Mg4SeSTe2 in I-4 by r2SCAN → directionally averaged hole effective mass (harmonic mean) 0.769 m0, Hill shear modulus 16.46 GPa, VRH Young's modulus 44.09 GPa, alloy formation enthalpy from the I-42d parent compounds Mg$_2$SeTe and Mg$_2$STe 1.050 meV/atom, Poisson's ratio (Voigt–Reuss–Hill average) 0.340, speed of sound (longitudinal, polycrystalline) 4.490 km/s